Calculated properties

With DFT-r2SCAN, we obtain for Sc3Cu2Zn9 (space group Immm) a CIELAB lightness L* of 80, a CIE 1976 a* coordinate of 6, a CIE b* of 11 and a C* value in CIELAB color space of 12.
Calculations on the 119Sn nuclear gamma resonance (NGR) spectrum of Zr6Zn5Sn (space group Immm) with DFT-r2SCAN yield a Sn IS vs. CaSnO3 or SnO2 of 1.66 mm/s, an electric quadrupole splitting at the tin nucleus of 0.91 mm/s, a principal component of the electric field gradient at the tin site of -10.9 ×10²¹ V/m² and a η of the EFG at Sn of 0.21.
Calculations on C5H16ClN2O4PPd (space group P-1) with DFT-HSE06 yield a calculated min. direct gap of 4.02 eV and a bandgap calculated with spin–orbit coupling (SOC) of 4.00 eV.
With r2SCAN+rVV10, we obtain for C8H6N2O5W (space group P-1) an E_coh (SOC) of 5.30 eV per atom.
With DFT-r2SCAN, we obtain for Hf5FeSn3 (space group P6_3/mcm) an enthalpy of formation of -0.37 eV per atom.
With DFT-r2SCAN, we obtain for Co2ZnSn (space group Fm-3m) a mean net atomic charge of Co from Bader analysis of -0.27 e, a mean net atomic charge of Zn from Bader analysis of 0.26 e and a mean net atomic charge of Sn from Bader analysis of 0.29 e.
With r2SCAN+rVV10, we obtain for Sr3LaY3Te8 (space group R-3m) a lanthanum 5d occupation number per atom of 2.0, a lanthanum 4f occupation number per atom of 0.2, a La 4f-band center vs. E_F (occupied states) of -2.70 eV, an yttrium 4d occupation number per atom of 2.0, a tellurium 5s occupation number per atom of 1.7 and a Te 5s-band center vs. E_F (occupied states) of -12.06 eV.
With DFT-r2SCAN, we obtain for LaGaSi2 (space group P-3m1) a gallium 4p occupation number per atom of 1.9, a Ga 4p-band center vs. E_F (occupied states) of -4.47 eV, a silicon 3p occupation number per atom of 2.8 and a Si 3p-band center vs. E_F (occupied states) of -3.43 eV.
With r2SCAN+U, we obtain for Sr2FeScO5 (space group Cmc21) a mean net atomic charge of Sr from Bader analysis of 1.57 e, a mean net atomic charge of Fe from Bader analysis of 1.76 e, a mean net atomic charge of Sc from Bader analysis of 2.06 e and a mean net atomic charge of O from Bader analysis of -1.39 e.
Calculations on La2AgZn4Ga3 (space group P-4m2) with DFT-r2SCAN yield an enthalpy of formation of -0.50 eV per atom.
With DFT-r2SCAN, we obtain for La3Ga2 (space group P4/mbm) a hyperbolic bandwidth of 0.00 eV and a mean ε2 over 800–2500 nm (interband only, no Drude term) of 44.
Calculations on NiGaTe (space group R-3m) with r2SCAN+rVV10 yield a ratio of absorption cross-section to particle volume for a small sphere suspended in water at wavelengths of 400 to 700 nm of 16 μm²/μm³ and a ratio of absorption cross-section to particle volume for a small sphere suspended in water at wavelengths of 700 to 1350 nm of 8.0 μm²/μm³.
Calculations on SrRuSi2 (space group P2_1/m) with DFT-r2SCAN yield a ρλ product along the least favorable axis of 33.9 ×10⁻¹⁶ Ω m².
Calculations on KTl2UCl8 (space group P2/m) with r2SCAN+rVV10 yield a uranium 5f occupation number per atom of 2.7, a centre of gravity of the occupied U 5f states with respect to the top of the valence band of -1.70 eV, a chlorine 3p occupation number per atom of 5.3 and a centre of gravity of the occupied Cl 3p states with respect to the top of the valence band of -2.42 eV.
With r2SCAN+rVV10, we obtain for ScTe (space group Fm-3m) a CIELAB lightness L* of 45, a CIE 1976 a* coordinate of 23, a CIE b* of -16 and a C* value in CIELAB color space of 28.
Calculations on NbO(AsO4) (space group P4/n) with DFT-r2SCAN yield a CBM effective mass of 0.81 mₑ.